Simulation summary

compound, space group, case, theory, remark, ΔE_sub [eV]
pyrite-type SiN₂, -, "gold substituting for silicon (AuSi), 1 of 8 replaced", hybrid DFT (HSE06), -, 8.9
In₅NiMg, P4/mmm, "calcium substituting for magnesium (CaMg), 1 of 4 replaced", MS-B86bl, doubtful: it includes the strain energy of another functional's geometry, -1.3
MoTiTe₄, P-3m1, "iodine substituting for tellurium (ITe) (site 1 of 4), 1 of 24 replaced", r2SCAN+rVV10, -, -0.6
In4PAsSb2, P-4m2, "Sn substituting for Sb, 1 in 8", DFT (PBEsol), -, 0.6